Calculated properties

PBEsol on HSE06 geometries predicts that a C atom occupying an O lattice site paired with a Sc atom occupying a Hf lattice site (C(O)–Sc(Hf)) in monoclinic hafnium oxide (charge 0, spin 1/2, on the O site with 3 Hf at a mean 2.08 Å, about C1 symmetry, nucleus: Sc with 6 O at 2.11 to 2.22 Å and 1 C at 2.29 Å, part of the defect, 2.29 Å from the atom with the most spin) (remark: not checked against measurements) has a ⁴⁵Sc quadrupolar coupling constant C_Q of -8.50 MHz.
DD-PBE0 on HSE06 geometries predicts that Sc on Zr's site next to Ti on Zr's site in monoclinic ZrO2 (space group P21/c) (charge 0, spin 1/2, about C1 symmetry, nucleus: Sc with 7 O at 2.12 to 2.34 Å, part of the defect, 2.19 Å from the atom with the most spin) (remark: not checked against measurements; a lower, rearranged state exists) has a ⁴⁵Sc quadrupolar coupling constant C_Q of 15.9 MHz.